{"compound": "aluminum and tantalum co-doped HfO2, monoclinic P21/c polymorph, 6.25% and 6.25% of cation sites respectively", "system": "εxx = εyy = -2% referred to the polar phase's (001) plane, this phase's own lowest-energy orientation, one SQS realization, Hf28Al2Ta2O64", "method": "HSE06 on r2SCAN+rVV10 geometries", "remark": "not checked against measurements", "highest occupied electronic level measured from that of the polar Pca2_1 film, with energies lined up at the anions [eV]": -0.04, "CBM position referenced to the CBM of the polar Pca21 film, using anion alignment [eV]": -0.17}
{"compound": "alpha-gallium(III) nitride", "system": "Sc_{Ga}-Va_{N}, charge +2, spin 1/2, about Cs symmetry, nucleus: Ga with 4 N at 1.92 to 2.00 Å, 6.04 Å from the atom with the most spin, mean of 2 alike", "method": "HSE06", "CQ(⁶⁹Ga) [MHz]": 18.2, "EFG asymmetry parameter η": 0.49, "spin-up minus spin-down electron count in the atom's Voronoi cell [electrons]": 0.003, "s-orbital spin population in the atom's PAW sphere [electrons]": 0.001, "Np↑ − Np↓ in the atom's PAW sphere [electrons]": 0.002, "d-projected spin magnetization within the atom's PAW sphere [electrons]": 0.001}
{"compound": "amorphous indium-zinc oxide (1:2 In:Zn)", "system": "O atom (bonded to 2 In and 2 Zn; 3.51 Å from the defect) at an O vacancy (charge 0; the missing O was bonded to 1 In and 3 Zn; nearest metals Zn at 1.6 Å, In at 1.6 Å, Zn at 2.2 Å, Zn at 2.8 Å and In at 3.3 Å)", "method": "HSE06 on r2SCAN geometries", "remark": "such values missed their lab check; a learned potential made the glass; it may ionize in a larger cell", "electric quadrupole coupling constant C_Q of the O-17 nucleus [MHz]": -3.05}
{"compound": "a-InGaZnO (In:Ga:Zn = 3:2:1)", "system": "O atom (bonded to 1 In, 1 Ga and 1 Zn; 3.46 Å from the defect) at interstitial H (charge -1; as H on metal; nearest metals Ga at 1.5 Å, In at 2.3 Å, Ga at 3.4 Å, Ga at 3.7 Å and Zn at 3.8 Å)", "method": "HSE06 on r2SCAN geometries", "remark": "such values missed their lab check; a learned potential made the glass; usually not the lowest form at this charge; includes a lasting rearrangement of the glass", "electric quadrupole coupling constant C_Q of the O-17 nucleus [MHz]": 6.36}
{"compound": "amorphous Si3N4 surface terminated with 4.3 NH2 and 4.3 NH per nm²", "system": "etch step (*N)SiF3 + HF(g) → *NH + SiF4(g) (HF breaking the last Si-N back bond; once the site has reacted with 2 HF), at the Si atom initially coordinated to three F at 1.57, 1.58 and 1.59 Å and one N at 1.68 Å, breaking the 1.68 Å bond, 1.16 nm² supercell", "method": "rev-vdW-DF2//r2SCAN+rVV10", "remark": "r2SCAN+rVV10 missed its lab check on barriers; a higher saddle may lie on the way; its edge-sharing tetrahedra may be unusually reactive; one patch of a glass that a learned potential made; one site of one small amorphous model; the reference surface relaxed to a lower form; the surface is metastable, as it has a lower form", "E(TS) − E(adsorbed reactants) [eV]": 1.72, "ETS (relative to separated reactants) [eV]": 0.92, "activation energy of the reverse reaction starting from the adsorbed products [eV]": 2.01}
{"compound": "molybdenum mononitride", "space_group": "No. 62", "system": "vacancy-mediated migration of Ca, substituting for Mo, with an Mo vacancy partner, cell setting b < c < a", "method": "optB86b-vdW on r2SCAN geometries", "remark": "the same calculation in r2SCAN missed its lab check; the perfect host can distort, which makes this less sure; a structure wasn't relaxed in its final electronic state", "diffusion activation energy at constant vacancy concentration [eV]": 2.67}
{"compound": "amorphous In2O3", "system": "In atom (bonded to 5 O at 2.03 to 2.46 Å), defect-free, quenched sample 7", "method": "HSE06 on r2SCAN geometries", "remark": "such values missed their lab check, which had only other elements; a learned potential made the glass", "nuclear quadrupole interaction constant C_Q(¹¹⁵In) [MHz]": 289}
{"compound": "sapphire (aluminium oxide)", "system": "Ir_{Al} center, charge +3, spin 3/2, about C3 symmetry, nucleus: Al with 6 O at 1.78 to 2.15 Å, 2.79 Å from the atom with the most spin", "method": "HSE06", "remark": "the isotropic part lacks core polarization", "²⁷Al isotropic hyperfine coupling constant [MHz]": -1.51, "b(²⁷Al) = (A∥ − A_iso)/2 [MHz]": 0.70}